Computed values

B2GP-PLYP-D3(BJ)//ωB97X-D3(BJ) run on gaseous Al(NMe2), name: (dimethylamido)aluminium finished: vertical ionization potential = 8.13 eV